First-principles data

crystal & system & functional & remark & result \\
\hline
baddeleyite-type HfO$_2$ & complex formed by substitutional Zr on the Hf site and substitutional Ca on the Hf site, charge -1, spin 1/2, about C1 symmetry, nucleus: Hf with 7 O at 2.04 to 2.24 Å, 3.2 Å from the atom with the most spin & r²SCAN on HSE06 geometries & this charge is never the stable one & site spin magnetisation (Voronoi-cell integration) -0.003 electrons \\
RhCl3 adsorbed on Rh(111) precovered with 7.0 CH3 per nm² & 1.01 nm² cell & rev-vdW-DF2 & this method missed its lab check on clean surfaces; an adsorbed state may be short-lived; it may split as it lands & change in adsorbate binding energy from the clean surface (positive = weakened, negative = strengthened) 1.30 eV \\